Formula, Symmetry, System, Method, Remark, Result
ordered TlGaSTe₀.₅Se₀.₅, "Pm, monoclinic", -, DFT-PBEsol, -, lowest optical-branch frequency at the BZ center (negative for an imaginary mode) 34.70 cm^-1
Cu₂GeSe₂Te, "Imm2, orthorhombic", -, DFT (LDA), -, heat of formation -0.17 eV/atom
MgAl2SnO6, R3, +1% biaxial strain in the (0001) plane, DFT-r2SCAN, -, out-of-plane strain normal to (0001) -0.576 %
PdPt₃, "I4/mmm, tetragonal", in the PdCu₃ lattice, DFT-PBEsol, -, lowest optical-branch frequency at the BZ center (negative for an imaginary mode) 189.4 cm^-1; ab-plane electron-phonon resistivity at room temperature 4.329 micro-ohm cm; ρph(300 K) along c 5.775 micro-ohm cm; electron-phonon coupling constant λ 0.302; average distance an electron travels between collisions at room temperature 10.62 nm
ordered Cs₀.₅K₀.₅LaO₂, "P-6m2, hexagonal", -, DFT-PBEsol, without LO-TO splitting, top zone-centre optical mode 429 cm^-1
TiV₂SiC₄, "P3m1, trigonal", -, DFT-PBEsol, without LO-TO splitting, top zone-centre optical mode 780 cm^-1
CuSc₂O, "R3m, rhombohedral", (0001)-plane biaxial strain: +1.5%, SevenNet-0 (machine-learned potential), -, E_strain 2.426 meV atom⁻¹; average in-plane stress (tensile positive) 1.837 GPa
NbMo, Cmmm, -, RPA@r2SCAN, -, heat of formation -0.08 eV/atom
In4Se3S, Cm, -, rVV10, -, heat of formation -0.51 eV/atom
KP₃, "I4/mcm, tetragonal", -, MACE-MPA-0 (machine-learned potential), -, volume per atom 30.2 Å³/atom
AlSnO₃, "P-31m, trigonal", -, DFT-PBEsol, without LO-TO splitting, top zone-centre optical mode 738 cm^-1
SnBr₂I₂, "C2/c, monoclinic", -, PBEsol+D3(BJ), doubtful, harmonic mean of the directional hole effective masses 0.662 m₀